{"compound": "a-(SrO)0.456(SiO2)0.374(Al2O3)0.17", "method": "r2SCAN meta-GGA", "remark": "a learned potential made the glass", "ΔE_f [eV atom⁻¹]": -3.176}
{"compound": "a-Si0.52Y0.25Sr0.23O1.52N0.08", "method": "r2SCAN meta-GGA", "remark": "a learned potential made the glass", "ΔE_f [eV atom⁻¹]": -3.177}
{"compound": "a-(Al2O3)0.583(SiO2)0.333(Sc2O3)0.083", "method": "r2SCAN meta-GGA", "remark": "a learned potential made the glass", "ΔE_f [eV atom⁻¹]": -3.127}
{"compound": "a-(SiO2)0.675(Y2O3)0.232(Al2O3)0.093", "method": "r2SCAN meta-GGA", "remark": "a learned potential made the glass", "ΔE_f [eV atom⁻¹]": -3.261}